| Compound | Symmetry | Case | Theory | Remark | Binding energy E_b in the most energetically favorable arrangement identified (positive values indicate attraction) [eV] |
|---|---|---|---|---|---|
| hexagonal ruthenium metal (Ru) | P6₃/mmc | substitutional-interstitial Ti-B pair (Ti on the Ru site), periodic simulation cell of 96 sites | RPBE on rescaled r²SCAN geometries | not checked against measurements | 0.133 |